DFT results

Q: What does r²SCAN give for NbSiTe [P4/nmm, tetragonal]?
A: The net magnetization is 0.00 μB/atom.

Task: estimate the r²SCAN+U+rVV10 result for LiV3OF11 [P21, monoclinic].
Answer: heat of formation -2.97 eV/atom

Task: estimate the r²SCAN+rVV10 result for CoScVS4 [C2/m].
Answer: net magnetization 0.00 μB/atom

Task: estimate the r²SCAN+rVV10 result for Pb5O4 [P4/nmm, tetragonal].
Answer: heat of formation -1.12 eV/atom

Task: estimate the r²SCAN+rVV10 result for the (10-12) surface of BaAuP [P63/mmc, hexagonal].
Answer: surface energy 0.76 J/m²

Task: estimate the r²SCAN result for HfZr4C4 [P-1, triclinic].
Answer: cell volume per atom 14.5 A^3/atom

Task: estimate the r²SCAN result for Th2OsS [Cmcm, orthorhombic].
Answer: bulk modulus 118 GPa

Q: What does r²SCAN give for Co2Al2Si3 [P-1, triclinic]?
A: The net magnetization is 0.00 μB/atom.

Q: What does HSE06 give for BaSrAlRuO6 [F-43m]?
A: The cell volume per atom is 11.7 A^3/atom.

Q: What does r²SCAN give for SrScZrN3 [Imm2]?
A: The density is 4.89 g/cm³, the energy relative to the most stable decomposition products is 38 meV/atom and the atomisation energy per atom is 6.04 eV/atom.

Q: What does r²SCAN+rVV10 give for ordered Cd0.5Zn0.5SnSb2 [P-42c, tetragonal]?
A: The heat of formation is -0.06 eV/atom.

Task: estimate the r²SCAN+U result for YMnO2(BO3) [Pmmn, orthorhombic].
Answer: cell volume per atom 12.8 A^3/atom

Task: estimate the r²SCAN result for the (0 0 1) surface of Cs2AuBi [P42/m, tetragonal].
Answer: surface energy 0.12 J/m²

Task: estimate the r²SCAN result for gadolinium gallium garnet (GGG).
Answer: density 7.10 g/cm³, energy relative to the most stable decomposition products -44 meV/atom and atomisation energy per atom 5.79 eV/atom
When it is measured, the density is 7.09 g/cm³.

Q: What does r²SCAN+rVV10 give for YRuGaSb3 [R3m, rhombohedral]?
A: The cell volume per atom is 24.2 A^3/atom.

Q: What does HSE06 give for Rb2LiSc3S6 [R3m]?
A: The calculated electronic band gap is 1.24 eV.